DFT results

RPBE//r2SCAN+rVV10 gives the ligand transfer F* + CCl4 → Cl* + CFCl3, which hands Cl to a top Hf atom (originally bonded to 6 F) on HfF4(100) (1.52 nm² cell) (remark: r2SCAN+rVV10 missed its lab check on barriers; a more strongly bound state lies off this path) an overall activation energy with desorption included, taken as the largest climb from any state to a later one of 1.28 eV.